| formula | symmetry | system | functional | remark | result |
|---|---|---|---|---|---|
| ordered NbS1.5Se0.5 | P3m1, no. 156 | Br dopant on a Se site, 1 out of 4 | DFT (LDA) | doubtful: it includes the strain energy of another functional's geometry | substitutional energy -0.9 eV |
| Ga2Sc2PN3 | I4/mmm | - | DFT-PBE | - | mass density 4.910 g cm⁻³; mean nearest-neighbour (NN) spacing 2.253 Å; lattice constant a 4.597 Å; cell parameter along the c axis 9.678 Å; average distance between N and its 6 nearest neighbours 2.317 Å; average distance between P and its 6 nearest neighbours 2.422 Å |